Computed values

germanium in nickel at 600 K was studied in r2SCAN, where its GB segregation free energy equals -0.376 eV, its lowest site segregation energy ΔE_seg equals -0.467 eV and its solute misfit volume equals 2.22 Å^3.
Within r2SCAN+rVV10 with HSE06 band edges, the ML ZrS3/AuAl2(111) interface (remark: the sheet didn't stay whole; this method failed a lab check: a barrier's change between two contacts, against spectra) is found to have a Schottky barrier Φn of 0.339 eV and a Schottky barrier Φp of 1.68 eV.
Within r2SCAN, Ga3Ni on amorphous HfO2 (remark: a learned potential made the glass; this method failed a lab check: effective work function on HfO₂) is found to have an effective work function of 3.89 eV.
Within r2SCAN+rVV10, a TiAl(101)/TeO2(110) junction, coincidence cell 3 (remark: this method failed a lab check: work of separation) is found to have an interfacial work of separation of 4.10 J/m².